compound & symmetry & system & theory & remark & surface energy [J/m2] \\
\hline
NiCu & Pm-3m & (110) surface, 11.8 Å film & DFT (PBEsol) & - & 2.03 \\
rhombohedral Li2HCl(10-10) surface & #166 & 4.8 Å thick & DFT (r2SCAN) & - & 0.35 \\
orthorhombic TaMo(010) surface & #65 & 13.8 Å thick & DFT (PBEsol) & - & 2.80 \\
hexagonal TiCrP(10-10) surface & #189 & 16.5 Å thick & DFT (PBEsol) & doubtful & 2.85 \\
orthorhombic TaNbGa6(110) surface & #67 & 9.2 Å thick & MACE-MPA-0 (machine-learned potential) & - & 1.16 \\
cubic NaLiSe(110) surface & #216 & 13.8 Å thick & DFT (PBE) & doubtful: the cells may differ in a second way, such as a distortion that only some of them made, so their differences needn't come from the stated change & 0.26 \\
ZnGeN2 & P21/c & (010) surface, 9.6 Å film & PET-OMAD-S+D3(BJ) (machine-learned potential) & - & 1.73 \\
orthorhombic Ni4As3Bi(100) surface & #44 & 7.3 Å thick & DFT (PBEsol) & - & 0.92 \\